Computed values

At the HSE06 level, the Mo interstitial (Mo_i) in cristobalite-like GeSe2 (space group I-42d) (remark: a lower state may be missing; less sure for a partly filled d or f shell; the host's gap may be too narrow; this method missed its lab check) shows a transition level ε(0/2-) measured from the VBM of 1.74 eV, a transition level ε(0/2-) measured down from the CBM of 0.70 eV, a transition level ε(2-/3-) measured from the VBM of 1.94 eV and a transition level ε(2-/3-) measured down from the CBM of 0.51 eV. According to DD-RSH-CAM, Au at the Y position (Au_Y) in Y3Al5O12 garnet (remark: spin-orbit coupling matters here, and is left out; less sure for a partly filled d or f shell; the carriers may be the host's own; a charge may not be stable; the host's gap may be too wide) has a transition level ε(2+/+) measured from the VBM of 1.74 eV and a transition level ε(2+/+) measured down from the CBM of 6.34 eV. According to RPBE//r²SCAN+rVV10, the reaction Zr* + F* + CH3SH(g) → Zr(SCH3)* + HF(g) at a top Zr atom (originally bonded to 6 F; already out on the surface, 6.4 Å from its lattice site) on fluorinated m-ZrO2(-111) with 18.0 F/nm² (in a rebuilt form of the surface, 1.33 nm² cell) (remark: not checked against measurements; the surface has many rebuilt forms, and lower ones may exist; the surface is metastable, as it has a lower form) has a ΔE_rxn for the ligand-uptake step of 1.90 eV. According to DD-r²SCAN, the C-Te pair (C_As–Te_As) in AlAs (in its lowest form at each charge) (remark: not checked against measurements) has a lowest principal elastic dipole moment at charge 0 (positive sign: defect expands the lattice) of -9.3 eV, an intermediate principal elastic dipole component, charge 0 (sign convention: positive = expansive) of -9.2 eV and an elastic dipole tensor, max. principal value (q = 0, > 0 for expansion) of -7.7 eV. According to DD-PBE0, H interstitial in amorphous In-Al-O (In:Al = 2:1) (remark: a learned potential made the glass; not checked against measurements; leaves out levels buried in the valence band; some of its traps are shallow in r2SCAN, and may ionise in a larger cell) has a site standard deviation of the occupied KS defect level for hydroxyl plus two trapped electrons at charge -1 of 0.49 eV. At the LAK with a full core hole on r²SCAN geometries level, an O atom (neighbours Ga at 1.85 Å (which has 4 O), Ga at 1.94 Å (4 O), Ga at 2.00 Å (5 O), Zn at 2.13 Å (4 O); 3.28 Å from the defect) at an O vacancy (charge +2; the missing O was bonded to 2 Ga and 1 Zn; nearest metals Ga at 2.7 Å, Ga at 3.2 Å, Ga at 3.3 Å, Zn at 3.4 Å and Ga at 3.5 Å) in amorphous oxide of Ga and Zn in the atomic ratio 1:1 (1 eV broadening, energy scale calibrated to ZnO's measured peak) (remark: such values missed their lab check; a learned potential made the glass; includes a lasting rearrangement of the glass) shows a rising-edge energy at 0.25 Mb in the O K-edge absorption spectrum of 533.12 eV, an O K-edge XAS intensity-weighted average energy (IWAE, 528–548 eV) of 538.90 eV, a photon energy of the 1st of 3 absorption maxima at the oxygen K edge of 535.0 eV, an O K-edge photoabsorption peak location (no. 2 of 3) of 537.4 eV and a photon energy at the 3rd of 3 O K-edge absorption maxima of 539.7 eV. At the r²SCAN+rVV10 with HSE06 band edges level, the Fe interstitial (Fe_i) in α-MoTe2 (remark: a lower state may be missing; a further charge may be stable; a charge may not be stable) shows a lowest thermodynamically stable charge state of -1 e. At the ωB97X-D3(BJ) level, the complex of PtH2(CO)2 with BH2CH3 formed when PtH(CH3)(CO)2 and BH3 exchange ligands in the gas phase (singlet) shows a length of the Pt–C bond that is cleaved in the reaction of 3.47 Å, a Mayer bond order of the reaction's scissile Pt–C bond of 0.00, a length of the B–H bond that is cleaved in the reaction of 1.33 Å, a Mayer bond order of the reaction's scissile B–H bond of 0.57, a Pt-H bond distance (bond that forms during the reaction) of 1.84 Å and a Mayer bond order of the new Pt–H bond made by the reaction of 0.35. According to HSE06, the Be-Hf pair (Be_Al–Hf_Al) in AlN (charge -1, spin 1/2, about C1 symmetry, nucleus: Al with 4 N at 1.87 to 1.90 Å, 3.35 Å from the atom with the most spin) has a ²⁷Al nuclear quadrupole coupling constant (NQCC) of 2.51 MHz, a quadrupole asymmetry parameter of 0.87, a spin-up minus spin-down electron count in the atom's Voronoi cell of 0.013 electrons, a PAW-sphere s spin population of the atom of 0.004 electrons, a p-orbital spin population in the atom's PAW sphere of 0.005 electrons and an integrated d spin density inside the atomic PAW sphere of 0.001 electrons. At the r²SCAN + Landauer transport level, the Zn-decorated (21-31) twin boundary of hcp-Ru (substituting for Ru, 1.07 solute atoms per nm²) (remark: this method missed its lab check on pure metals' clean boundaries; may not be converged) shows an additional specific resistance due to the solute of 0.049 fΩ m², a RA product of 0.816 fΩ m², an average reflection probability R of 55.3 % and a Landauer conductance divided by cross-sectional area of 0.6779 ×10¹⁵ S/m². At the r2SCAN level, a Ga atom (bonded to 5 O; 3.01 Å from the defect) at an O vacancy (charge +2; the missing O was bonded to 3 Ga and 1 Zn; nearest metals Ga at 2.1 Å, Ga at 2.3 Å, Ga at 2.3 Å, Zn at 2.4 Å and Ga at 3.0 Å) in amorphous indium gallium zinc oxide with an atomic ratio of In:Ga:Zn = 1:3:2 (remark: not checked against measurements; a learned potential made the glass; without the cell's charged background, about 0.2 eV higher per unit of positive charge; with the core hole its sign may differ) shows a ΔE_B(Ga 1s, initial state) with respect to the pristine-film Ga average of 0.31 eV and a Ga 1s binding energy shift without final-state effects, relative to the same atom in the absence of the defect of 0.20 eV. According to HSE06, Co at the Ga position (Co_Ga) in GaN (charge +1, spin 5/2, about C3v symmetry, nucleus: N with 1 Co at 1.91 Å and 3 Ga at 1.98 to 1.99 Å, 1.91 Å from the atom with the most spin, mean of 3 alike) has an isotropic ¹⁴N hfcc of 7.06 MHz, a dipolar hyperfine coupling T of ¹⁴N (A∥ = A_iso + 2T) of 2.01 MHz, a ¹⁴N nuclear quadrupole coupling constant of 0.36 MHz, a quadrupole asymmetry parameter of 0.08, a spin-up minus spin-down electron count in the atom's Voronoi cell of 0.361 electrons and a PAW-sphere s spin population of the atom of 0.016 electrons.